Computed values

formula; space group; method; G_VRH [GPa]; isotropic Young's modulus in the Voigt–Reuss–Hill (VRH) scheme [GPa]; elastic stiffness constant C11 [GPa]; elastic stiffness constant C12 [GPa]; elastic stiffness constant C13 [GPa]; elastic stiffness constant C33 [GPa]
PtS2 (platinum disulphide); P-3m1, No. 164; PBE+D3(BJ); 49.24; 116.7; 231.5; 65.68; 32.10; 38.98